We ran MACE-MPA-0 (machine-learned potential) on NiSi4Zr3 (Pm) and found that its volume is 16 Å³ per atom.
When Mo6Te8Tl (R-3) is calculated with PET-OMat-S (machine-learned potential), the elastic constant C44 is 21.91 GPa, the Poisson's ratio (Hill average) is 0.257, the longitudinal speed of sound in a polycrystal is 3.006 km/s, the transverse speed of sound in a polycrystal is 1.718 km/s and the elastic Debye temperature is 191.4 K.
When CO6Si2 (C222) (at 12 GPa) is calculated with SevenNet-0 (machine-learned potential), the volume is 11 Å³ per atom.
We ran PBE on AsMg3P (Cmme) and found that its lattice constant a is 8.529 Å, its lattice constant b is 8.768 Å, its lattice constant c is 6.115 Å, its density is 2.597 g/cm³, its mean distance to the nearest neighbour is 2.624 Å and its shortest distance from As to its first shell of neighbours is 2.677 Å.
We ran r2SCAN on Hf4Si5W (R-3m) (at 9 GPa) and found that its volume is 17 Å³ per atom.
When rock-salt CdTe (Fm-3m) is calculated with PBEsol, the energy of formation is -0.3 eV per atom. When CdTe (F-43m) is measured, the formation enthalpy is -24 kcal/mol (300 K).
We ran r2SCAN on FHHf2 (P-4m2) (at 6 GPa) and found that its density of states within about 0.2 eV of the Fermi level is 0.459 states/eV per atom and its mean Fermi velocity is 3.501 10⁵ m/s.
When a nanosheet of BiSbSeTe2 (+1.5% biaxial strain in its plane) is calculated with PBE (remark: doubtful), the ionization potential is 5.4 eV.